DFT results

Calculations on a neutral Se vacancy in a sheet of GeSSe (under -1% of biaxial strain in its plane, 36-atom cell, from the pure elements) with SevenNet-0 (machine-learned potential) yield a formation energy of -0.08 eV.

With MACE-MPA-0 (machine-learned potential), we obtain for a neutral O vacancy (next to 1 O, 1 Pb and 2 Ru) in PbRu3O8 (Cmmm) (24-atom cell, from the pure elements) a formation energy of 1.94 eV.

Calculations on a neutral Zn vacancy in Mg3ZnO4 (Pm-3m) (32-atom cell, from the pure elements) with PET-OMat-S (machine-learned potential) yield a formation energy of 3.67 eV.

With rev-vdW-DF2, we obtain for a neutral Mo vacancy (site 2 of 4) in Mo4SSe7 (P3m1) (36-atom cell, from the pure elements) a formation energy of 5.21 eV.